Calculated properties

Formula  Symmetry  Functional  Mean formation energy of a set of vacancies [eV]
LaPtGe  #109  r²SCAN  1.96
Fe₃InSn₂  #191  r²SCAN  1.49